Task: estimate the DFT-HSE06 result for a neutral Ta-on-Nb antisite (site 1 of 2) in TaNb4C5 (R-3m) (40-atom cell, from the pure elements) (remark: doubtful: it includes the strain energy of another functional's geometry).
Answer: defect formation energy -0.1 eV

Q: What does PET-OMat-S (machine-learned potential) give for Ta_Mo (q = 0) in Ta2MoN3 (P-62m) (36-atom supercell, elemental reference states)?
A: The defect formation energy is -1.4 eV.

Q: What does PET-MAD-S 1.6 (machine-learned potential) give for V_Mo (q = 0) (site 5 of 8) in Mo8P5 (Pm) (26-atom cell, Mo-rich growth conditions)?
A: The defect formation energy is 1.2 eV.

Q: What does DFT-PBEsol give for B_Co (q = 0) in Sc2Co6B (Fm-3m) (36-atom supercell, elemental reference states)?
A: The defect formation energy is -0.5 eV.

Q: What does r2SCAN+SOC give for V_Ca (q = 0) (8-fold site) in Ca3Ga3Si (P-1) (28-atom supercell, elemental reference states) (remark: doubtful: it includes the strain energy of another functional's geometry)?
A: The defect formation energy is 2.3 eV.

Task: estimate the vdW-DF result for V_Ir (q = 0) in ZrIrCo4 (F-43m) (24-atom supercell, elemental reference states) (remark: doubtful: it includes the strain energy of another functional's geometry).
Answer: defect formation energy 2.6 eV

Q: What does DFT-HSE06 give for C_i (q = 0) in Ca2Pd3AuSi4 (P-4m2) (30-atom supercell, elemental reference states) (remark: doubtful: it includes the strain energy of another functional's geometry)?
A: The defect formation energy is 2.0 eV.

Task: estimate the DFT (LDA) result for Sr_Ta (q = 0) in 6H hexagonal perovskite Ba3SrTa2O9 (30-atom supercell, elemental reference states) (remark: doubtful: it includes the strain energy of another functional's geometry).
Answer: defect formation energy 8.9 eV

Task: estimate the MACE-MPA-0 (machine-learned potential) result for a neutral Mg vacancy in MgHfCuZn (F-43m) (32-atom cell, from the pure elements).
Answer: defect formation energy 2.0 eV

Q: What does DFT (LDA) give for Mg_i (q = 0) in BaMg6Zn4 (P-6m2) (33-atom supercell, elemental reference states) (remark: doubtful: it includes the strain energy of another functional's geometry)?
A: The defect formation energy is 1.2 eV.

Task: estimate the rSCAN result for a neutral Ag-on-Pt antisite in Mo6PtAg (Pm-3) (32-atom cell, from the pure elements) (remark: doubtful: it includes the strain energy of another functional's geometry).
Answer: defect formation energy 2.1 eV

Task: estimate the DFT-r2SCAN result for V_Cu (q = 0) (next to 3 Sb) in Ca2Cu2AsSb (P-6m2) (24-atom supercell, elemental reference states).
Answer: defect formation energy 0.0 eV

Q: What does SevenNet-0 (machine-learned potential) give for V_Te (q = 0) in Y2BiTe (R-3m) (28-atom supercell, elemental reference states)?
A: The defect formation energy is 3.6 eV.

Task: estimate the MACE-MPA-0 (machine-learned potential) result for V_Fe (q = 0) (site 1 of 2) in Fe3Co8Ga5 (R-3m) (48-atom supercell, elemental reference states).
Answer: defect formation energy 1.7 eV

Q: What does r2SCAN+D3(BJ)-ATM give for Cl_i (q = 0) in KGeVCl6 (P312) (27-atom supercell, elemental reference states)?
A: The defect formation energy is -0.6 eV.

Q: What does DFT-r2SCAN give for a neutral Co-on-Zr antisite (next to 12 Co and 4 Zr) in Zr3Co8Zn (Cm) (36-atom cell, from the pure elements)?
A: The defect formation energy is 0.6 eV.